DFT results

* HCOOH coadsorbed with EtCp on Rh(111) (EtCp preadsorbed at 1.9 nm⁻²), 1.57 nm² surface supercell: optB88-vdW//rev-vdW-DF2 (remark: the same calculation in rev-vdW-DF2 missed its lab check on clean surfaces; an adsorbed state may be short-lived; the clean surface's cell may differ in width) change in E_ads with respect to the pristine surface (positive = less strongly bound) 0.06 eV
* Ir(CH2CHCH2)(CO)3 adsorbed on Ir(111) precovered with 7.4 O per nm², 1.61 nm² cell: rev-vdW-DF2 (remark: this method missed its lab check on clean surfaces; a ligand is bound by another atom than usual; an adsorbed state may be short-lived; a bond is so stretched that an adsorbate may be little more than its pieces; it may split as it lands) change in E_ads with respect to the pristine surface (positive = less strongly bound) 1.34 eV